rev-vdW-DF2 run on the reaction Cu(dmap)2* → Cu(dmap)* + dmap* on Al-terminated θ-CuAl2(001) precovered with 3.8 CH3 per nm², 1.83 nm² cell, dmap: 1-dimethylamino-2-propoxide (remark: the saddle has no imaginary mode on a rigid slab; the surface itself rearranges; the layer rearranges into a higher form than its reference, and a lower one may exist; the search may have missed a lower arrangement of the layer) finished: Cu-O bond length in the transition state (breaking bond) = 2.53 angstrom, net Bader charge of the adsorbate at the transition state = -2.41 e, zero-point energy correction to the forward activation energy = -0.01 eV